Calculated properties

* amorphous In-Ga mixed oxide with a molar In-to-Ga ratio of 1:5, Ga atom (with a share of the trapped electrons; neighbours O at 1.88, 1.88 and 1.93 Å; nearest metal Ga at 2.47 Å; 1.5 Å from the defect) at an O vacancy with one H 2.8 Å away (charge -1; as H on metal; the missing O was bonded to 3 Ga; the metals nearest to the vacant site are Ga at 1.5 Å, Ga at 1.7 Å, Ga at 2.2 Å, Ga at 3.2 Å and Ga at 3.3 Å): r²SCAN (remark: a learned potential made the glass; metals trap two of the electrons, and in HSE06 such forms are almost never as stable as charge +1) additional s electron count in the atom's sphere compared with its defect-free value 0.11
* CH<sub>3</sub>OH(a) → CH<sub>3</sub>(a) + OH(a) on chlorine-precovered iridium (111) at 7.8 Cl nm⁻², 1.03 nm² cell: harmonic transition-state theory on optB88-vdW//rev-vdW-DF2 (remark: the same calculation in rev-vdW-DF2 missed its lab check on clean surfaces' barriers; the search may have missed a lower arrangement of the layer; a lower path, on which other bonds change too, may exist) log10 of the reactive uptake coefficient at 300 °C, excluding site blocking by the layer -21.3
* Al<sub>7</sub>BN<sub>8</sub> (space group Cm, no. 8), rhenium replacing boron, an ordered alloy: DD-RSH-CAM closest rhenium–nitrogen distance, charge state -2 2.22 Å, off-center distance of the Re dopant, charge state -2 0.50 Å, closest rhenium–nitrogen distance, charge state -4 2.18 Å, off-center distance of the Re dopant, charge state -4 0.39 Å
* reaction Rh(C2H4)2(acac)* → Rh(C2H4)2* + acac* on Rh(111) precovered with 10.2 H per nm², 1.57 nm² cell, acac: acetylacetonate: RPBE//rev-vdW-DF2 (remark: the reactant is unbound in this method, so this means little) forward barrier E<sub>a</sub>,fwd, referenced to the adsorbed reactant 0.43 eV
* Si(100)-(2×1), with one Cl on each dimer atom, etch step (*Si)2(*SiCl)SiCl + CF3(g) → (*Si)(*SiCl)SiCl(CF3) + *Si• (CF3• breaking the Si-Si back bond), 1.18 nm² cell: rev-vdW-DF2//r2SCAN+rVV10 (remark: not checked against measurements) adsorption energy ΔE<sub>ads</sub> of the unreacted species (more negative = more strongly bound) -0.12 eV, energy change on forming the product from the separated reactants -0.22 eV
* the reaction SiH3CH3* → CH3* + SiH3* on Ni/Si-terminated NiSi(111) precovered with 1.9 (EtCp) per nm², 1.54 nm² cell: optB88-vdW//rev-vdW-DF2 (remark: the same calculation in rev-vdW-DF2 missed its lab check on clean surfaces' barriers; the clean surface was searched harder than the layer; only an estimate, as no saddle converged; it binds differently on the clean surface; the clean surface's cell may differ in width) transition-state destabilization relative to the clean surface, both energies referenced to the gas (positive = less stable) -0.33 eV
* Pd adatom on single-layer 1T-HfS<sub>2</sub>: HSE06+D3(BJ)//r2SCAN+rVV10 (remark: the same calculation in r2SCAN+rVV10 missed its lab check on metal adatoms) ΔE<sub>ads</sub> from the free atom (negative = exothermic) -3.276 eV
* cubic BAs (space group F-43m), Be on B's site, in its lowest form at each charge: HSE06 (remark: not checked against measurements) one third of the trace of the isotropic elastic dipole tensor, Tr(P)/3, in the -1 charge state with the Fermi energy at the valence-band edge (positive if the defect expands the lattice) 4.9 eV
* homogeneous gas-phase protolytic reaction between TaH<sub>2</sub>(CH<sub>3</sub>)Cl<sub>2</sub> and H<sub>2</sub> producing TaH<sub>3</sub>Cl<sub>2</sub> and CH<sub>4</sub>: PBE0-D3(BJ)//ωB97X-D3(BJ) (remark: the same calculation in ωB97M-V missed its lab check on activation energies) enthalpy of activation at 298 K (singlet pathway, from separated reactants) 57.0 kJ/mol
* hydroxylated (010) surface of β-Ga<sub>2</sub>O<sub>3</sub> with terminal and bridging OH densities of 5.8 and 5.8 nm⁻², respectively, reaction O-H* + O-GaCl2* → (O)2GaCl* + HCl (later ligand exchange; following O-H* + GaCl3 → O-GaCl2* + HCl; the grafted Ga is bonded to one O and two OH of the surface), 1.37 nm² cell: ωB97M-V//r2SCAN+rVV10 (remark: not checked against measurements) reaction energy to the separated products 1.76 eV, ΔE<sub>r</sub> at the best site identified, products at infinite separation 1.56 eV, reaction energy to the adsorbed products, before desorption 1.43 eV, ΔE<sub>des</sub> of the gaseous product 0.33 eV
* diffusion of the pair of substitutional P and a vacancy on Si sites along the (112)[1-10] symmetric tilt grain boundary in C11b MoSi2: r²SCAN (remark: not checked against measurements) migration energy along [1-10] 1.79 eV, migration energy along [11-1] 2.52 eV, migration barrier along the easiest direction, referenced to bulk 0.94 eV, migration barrier in the easiest direction minus the bulk's, plus the segregation energy -0.96 eV
* a free-standing (112) film of 8 cation layers cut from tetragonal (P42/nmc) Hf0.5Zr0.5O2, indexed on a 3.6 × 3.6 × 5.2 Å cell, Hf and Zr in alternate planes, with 1 NH3 taken up on each face per 37 Å² cell: r2SCAN+rVV10 (remark: not checked against measurements; it may have no barrier to the lower form; sensitive to the arrangement of H; only metastable) mean QTAIM charge of the cations in cation plane 1 from the surface with the higher vacuum level 2.62 e, mean QTAIM charge of the cations in cation plane 2 from the surface with the higher vacuum level 2.65 e, mean QTAIM charge of the cations in cation plane 3 from the surface with the higher vacuum level 2.69 e, mean QTAIM charge of the cations in cation plane 4 from the surface with the higher vacuum level 2.67 e, mean QTAIM charge of the cations in cation plane 5 from the surface with the higher vacuum level 2.68 e, mean QTAIM charge of the cations in cation plane 6 from the surface with the higher vacuum level 2.68 e
* zinc blende SiGe, silver replacing silicon, an ordered alloy, charge 0, spin 1/2, about Cs symmetry, nucleus: Ag with 4 Ge at 2.47 to 2.54 Å, part of the defect, 2.53 Å from the atom with the most spin: r2SCAN on HSE06 geometries (remark: not the lowest state that a search found; not HSE06's ground state; may be spin-contaminated; sensitive to the k-mesh) Voronoi spin population of the atom 0.131 electrons
* MgAl<sub>2</sub>O<sub>4</sub> spinel (space group Fd-3m, no. 227), tungsten at an interstitial site: r2SCAN with HSE06 band edges (remark: a lower state may be missing; spin-orbit coupling matters here, and is left out; less sure for a partly filled d or f shell; the host's gap may be too narrow) transition level ε(2+/+) measured from the VBM 5.37 eV, transition level ε(2+/+) measured down from the CBM 1.81 eV, transition level ε(+/0) measured from the VBM 5.72 eV, transition level ε(+/0) measured down from the CBM 1.46 eV, transition level ε(0/-) measured from the VBM 6.43 eV, transition level ε(0/-) measured down from the CBM 0.75 eV
* Ge(110) surface with H termination, reaction H* + H* → H2(g) (recombinative desorption) at two top atoms that face each other across a trough (Ge-H and Sn-H), 1.36 nm² cell: HSE06-D3(BJ)//r2SCAN+rVV10 (remark: r2SCAN+rVV10 missed its lab check on barriers) activation energy 1.39 eV, reverse barrier from the adsorbed products 0.04 eV, E<sub>a</sub>,overall incl. desorption (largest energy increase from any state to a later one) 1.44 eV
* amorphous GaSnO_x with Ga/Sn = 1/1 (atomic ratio): DD-RSH-CAM (Thomas-Fermi range) (remark: a learned potential made the glass; this method's gaps are too wide, to judge by measurements; larger cells give narrower gaps) computed band gap with tail states 4.38 eV
* AlN (P63mc) with Te on 6.25% of the N sites (3.0×10²¹ cm⁻³), periodic array of neutral dopants, at the undoped r2SCAN lattice, no spin-orbit coupling: HSE06 on r2SCAN geometries (remark: not checked against measurements; the structure may be peculiar to so small a cell; one dopant per cell can't show mixed charge states) free-carrier-to-dopant ratio n<sub>free</sub>/N<sub>dop</sub> (carriers in host bands) 0.00
* CdF<sub>2</sub>(111) surface, reaction Cd* + F* + SiI4(g) → CdI* + SiFI3(g) at a top Cd atom (originally bonded to 7 F), 1.50 nm² cell: HSE06-D3(BJ)//r2SCAN+rVV10 (remark: not checked against measurements) energy change on ligand uptake -1.85 eV
* monoclinic HfO<sub>2</sub>, lanthanum–tantalum complex (La<sub>Hf</sub>–Ta<sub>Hf</sub>), charge +1, spin 1/2, about C1 symmetry, nucleus: Ta with 7 O at 1.89 to 2.23 Å, part of the defect, 3.91 Å from the atom with the most spin: HSE06 (remark: transition-metal guests' couplings missed their lab check; the PAW potential made test molecules' isotropic parts too large; the isotropic part lacks core polarization; in a test radical the isotropic part was over 25% off the all-electron value) ¹⁸¹Ta principal hyperfine constant of smallest magnitude -0.37 MHz, intermediate-magnitude principal value of the ¹⁸¹Ta hyperfine coupling tensor -0.59 MHz, ¹⁸¹Ta A-tensor principal component with the largest absolute value -0.72 MHz
* sinoite (Si<sub>2</sub>N<sub>2</sub>O), boron–carbon complex (B<sub>Si</sub>–C<sub>N</sub>), charge -1, spin 1/2, about C1 symmetry, nucleus: N with 3 Si at 1.72 to 1.73 Å, 2.83 Å from the atom with the most spin: DD-PBE0 on HSE06 geometries ¹⁴N Fermi contact hyperfine constant 7.87 MHz, dipolar hyperfine coupling T of ¹⁴N (A∥ = A<sub>iso</sub> + 2T) 1.38 MHz, ¹⁴N nuclear quadrupole coupling constant -2.09 MHz, Voronoi spin population of the atom 0.026 electrons
* an O vacancy near the interface of amorphous HfO2 on amorphous InGaZn4O7, 0.6 Å into the amorphous InGaZn4O7 from interface 1: HISS (remark: one site in one model; one charge is only metastable; the glass itself may hold the carrier; the defect moves or rebonds away from this site; a lower state of another sort isn't counted; a lower structure may be missing; the same calculation in HSE06 missed its lab check) ε(+2/0) − E<sub>VBM</sub>, a-InGaZn<sub>4</sub>O<sub>7</sub> 3.87 eV
* a shorted capacitor of polar (Pca21) Hf0.5Zr0.5O2 (001) on Ti-ended TiN(111) and under Ir(111), 8 cation planes thick, ordered alloy, rock-salt TiN and fcc Ir strained to fit the film, abrupt single-domain model, polarization counted from cubic fluorite, polarized toward the top interface, at the interface that the polarization points away from: r2SCAN+rVV10 (remark: not checked against measurements; the top electrode is strained by up to 6.9%) N<sub>contacts</sub>/A for O(film)–Ti(electrode) 22.7 per nm², shortest O(film)–Ti(electrode) distance 2.06 Å, average contact length d<sub>avg</sub> from oxygen in the film to titanium in the electrode 2.15 Å, N<sub>contacts</sub>/A for Zr(film)–Ti(electrode) 12.6 per nm², shortest Zr(film)–Ti(electrode) distance 2.97 Å, average contact length d<sub>avg</sub> from zirconium in the film to titanium in the electrode 3.45 Å
* zircon-type HfSiO<sub>4</sub>, antimony replacing hafnium, net spin 1 μB at charge -2 and 0 μB at charge -3: r²SCAN (remark: one charge is never the lowest (negative U); a lower electronic state was found; one vibration describes it poorly; such values missed their lab check) Huang–Rhys factor for lattice relaxation after the charge-state change -3 → -2, evaluated in charge state -2 75, energy of the effective phonon mode at charge -2, 1D configuration coordinate for the -2/-3 transition 30 meV, Huang–Rhys factor for lattice relaxation after the charge-state change -2 → -3, evaluated in charge state -3 23, energy of the effective phonon mode at charge -3, 1D configuration coordinate for the -2/-3 transition 50 meV, PL FWHM (0 K, hole capture, initial charge -3) 0.46 eV
* YAl3N4 (space group Cm), Nb on Y's site, an ordered alloy: r²SCAN (remark: this charge state isn't settled) closest niobium–nitrogen distance, charge state 0 2.04 Å, off-center distance of the Nb dopant, charge state 0 0.15 Å